DFT results

1. FeGaMg4O7 (P63/mmc, hexagonal): PBE+U volume 12 Å3/atom
2. Sc2GaAl3N6 (Cm): PBEsol a-axis lattice constant 13.21 Å, b-axis lattice constant 2.996 Å, unit-cell parameter c 5.947 Å, mass per unit volume 4.712 g/cm^3, mean distance to the closest neighbouring atom 2.061 Å, cell angle beta (conventional cell) 103.5 deg
3. TaNb3N4 (Imm2), -1.2% biaxial strain in the (001) plane: PBEsol maximum first-shell Nb–neighbour separation r_max 2.199 Å, strain component in the direction normal to (001) 0.765 %
4. S2Se4Sn3, nanosheet, -0.8% equibiaxial in-plane strain: PBEsol+SOC (remark: doubtful) VBM depth below vacuum 5.8 eV
5. C8NbSi7 (P3m1, trigonal): PET-OMat-S (machine-learned potential) formation energy per atom -0.1 eV per atom
6. Au2Se2Te, nanosheet: HSE06 calculated energy gap 0.0 eV
7. In3STe2 (P-3m1, trigonal), (0001) biaxial strain, ε = -0.75%: WC density of states within about 0.2 eV of the Fermi energy 0.420 states/eV per atom
8. GaInSe2, nanosheet, uniaxially strained in-plane by +1.6%, normal to a shortest lattice vector, remaining dimensions unchanged: SCAN (remark: doubtful) VBM depth below vacuum 6.0 eV